clean W(110), reaction [C5H7O2]* + MoCl5 → Cl* + [C5H7O2]MoCl4* at a full inhibitor layer of acetylacetone (enol) (bound by Hacac → C5H7O2* + ½ H2; 2.7 per nm²), at a gas pressure of 10 Pa, in a 1.48 nm² simulation cell
functional: transition-state theory on optB88-vdW//r2SCAN+rVV10
remark: not checked against measurements; a lower path may exist; from a constrained structure, not a true saddle; other bonds change too; the top may be a constrained point on the way into the layer; with estimated vibrations
log10 of the back-reaction rate constant in s⁻¹ at 400 °C: 5.9

amorphous SiO2 surface with an OH density of 4.1 nm⁻², reaction OH* + phenol → OPh* + H2O, at a gas pressure of 10 Pa, in a 1.45 nm² simulation cell
functional: transition-state theory on optB88-vdW//r2SCAN+rVV10
remark: r2SCAN+rVV10 missed its lab check on sticking probabilities; one patch of a glass that a learned potential made; the slab has a lower form
log10 of the back-reaction rate constant in s⁻¹ at 250 °C: 3.1
lg of the reactive collision probability at the surface at 250 °C: -6.8

clean Ru(0001), reaction Ru(cymene)(chd) → C16H21Ru* + H* (by C-H scission; Ru(cymene)(chd) = (1,3-cyclohexadiene)(p-cymene)ruthenium) at a full inhibitor layer of acetylacetone (enol) (bound by Hacac → C5H7O2* + ½ H2; 2.5 per nm²), at a gas pressure of 10 Pa, in a 1.57 nm² simulation cell
functional: transition-state theory on optB88-vdW//r2SCAN+rVV10
remark: not checked against measurements; a spectator ligand has slipped on or left its metal; other bonds change too; the inhibitors move aside, over an unknown barrier; with estimated vibrations
log10 of the back-reaction rate constant in s⁻¹ at 250 °C: -0.1

amorphous HfO2 with 6.7 OH per nm², reaction [C2H5O]* + Hf(OtBu)4 → OtBu* + [C2H5O]Hf(OtBu)3 (Hf(OtBu)4 = tetrakis(tert-butoxo)hafnium) at a full inhibitor layer of ethanol (bound by EtOH + OH* → C2H5O* + H2O; 5.9 per nm²), 1.19 nm² cell, gas at 10 Pa
functional: transition-state theory on rev-vdW-DF2//r2SCAN+rVV10
remark: not checked against measurements; from a constrained structure, not a true saddle; in the adsorbed product the ligand only bridges to the surface; one patch of a glass that a learned potential made; the constraint may raise the top; with estimated vibrations
log10 of the back-reaction rate constant in s⁻¹ at 250 °C: 9.0

clean Cu(111), reaction HfCpCl3 → HfCl3* + C5H5* (HfCpCl3 = trichloro(cyclopentadienyl)hafnium) at a full inhibitor layer of acetylacetone (enol) (bound by Hacac → C5H7O2* + ½ H2; 2.7 per nm²), at a gas pressure of 10 Pa, in a 1.48 nm² simulation cell
functional: transition-state theory on rev-vdW-DF2//r2SCAN+rVV10
remark: not checked against measurements; from a constrained structure, not a true saddle; includes a rearrangement of the surface; the inhibitors move aside, over an unknown barrier; with estimated vibrations
log10 of the back-reaction rate constant in s⁻¹ at 250 °C: -1.8

a-Si3N4 slab terminated by NH2 (4.3 nm⁻²) and NH (4.3 nm⁻²), reaction N-H* + AlCl3 → N-AlCl2* + HCl, at a gas pressure of 10 Pa, in a 1.16 nm² simulation cell
functional: transition-state theory on HSE06-D3(BJ)//r2SCAN+rVV10
remark: r2SCAN+rVV10 missed its lab check on sticking probabilities; its edge-sharing tetrahedra may be unusually reactive; one patch of a glass that a learned potential made; the adsorbed by-product has given its proton to another atom; the slab has a lower form
log10 of the back-reaction rate constant in s⁻¹ at 250 °C: 8.0

clean (100) surface of TiN, reaction [C4H9O3P]H* + RuO4 → [C4H9O3P]ORuO2(OH)* at a full inhibitor layer of butylphosphonic acid (bound by BuPO3H2 → PC4H10O3* + ½ H2; 5.6 per nm²), at a gas pressure of 10 Pa, in a 1.78 nm² simulation cell
functional: transition-state theory on rev-vdW-DF2//r2SCAN+rVV10
remark: not checked against measurements; an unconfirmed saddle; its electronic state is in doubt; with estimated vibrations
log10 of the back-reaction rate constant in s⁻¹ at 250 °C: -5.5
lg of the reactive collision probability at the surface at 250 °C: -12.0

amorphous Al2O3 surface with an OH density of 7.2 nm⁻², reaction O-H* + RuCpEt(CO)2 → O-RuEt(CO)2* + CpH (RuCpEt(CO)2 = dicarbonyl(cyclopentadienyl)(ethyl)ruthenium), at a gas pressure of 10 Pa, in a 1.11 nm² simulation cell
functional: transition-state theory on rev-vdW-DF2//r2SCAN+rVV10
remark: this method missed its lab check on sticking probabilities; a higher saddle may lie on the way; one patch of a glass that a learned potential made; the slab has a lower form
log10 of the back-reaction rate constant in s⁻¹ at 250 °C: 9.2
lg of the reactive collision probability at the surface at 250 °C: -10.5

clean Mo(110), reaction Mo(CO)6 → Mo(CO)5* + CO* at a full inhibitor layer of 1,2,4-triazole (bound by triazole → C2H3N3*; 2.6 per nm²), at a gas pressure of 10 Pa, in a 1.54 nm² simulation cell
functional: transition-state theory on r2SCAN+rVV10
remark: not checked against measurements; from a constrained structure, not a true saddle; other bonds change too; the inhibitors move aside, over an unknown barrier; the top may be a constrained point on the way into the layer; with estimated vibrations
log10 of the back-reaction rate constant in s⁻¹ at 250 °C: -4.2